Simulation summary

formula	space group	method	I_IR of the most intense line [km/mol per formula unit]	total integrated infrared absorption intensity per unit volume [km/mol per Å³]	ratio of strongest-line to total infrared intensity (I_max/I_tot) [%]	ω_max(Γ) without LO-TO splitting [cm^-1]
Mg2ZnO3	Pnma	r²SCAN+rVV10	718	65.79	19	636